Calculations on monoclinic CsWOF$_5$ (Cm) with DD-r2SCANH with spin-orbit coupling yield a computed E$_{gap}$ of 8.85 eV.